{"formula": "amorphous In-Ga oxide (In:Ga = 2:1)", "case": "O atom (bonded to 3 In and 1 Ga at 2.01 to 2.26 Å), defect-free, quenched sample 8", "xc": "r²SCAN", "remark": "such values missed their lab check; a learned potential made the glass", "oxygen-17 quadrupolar coupling C_Q [MHz]": -2.43, "η (EFG)": 0.56}